Simulation summary

Compound  Space group  System  Theory  Substitution energy E_sub [eV]
ilmenite-type ZnGeO3  R-3  Se substituting for Zn, 1 in 8  r²SCAN+rVV10  5.71
D022 NbPd3  -  Hf_Nb, 1 of 9 replaced  r²SCAN+SOC  -1.59